According to GAM, Sc4V3FeO12 in P-1 (remark: doubtful: it includes the strain energy of another functional's geometry) has an alloy formation enthalpy from the Pnma parent compounds ScVO3 and ScFeO3 of -1.734 meV atom⁻¹.

According to HSE06, monoclinic Sc2VFeO6 in No. 14 (remark: doubtful: it includes the strain energy of another functional's geometry) has an alloy formation enthalpy from the Pnma parent compounds ScVO3 and ScFeO3 of -1.696 meV atom⁻¹.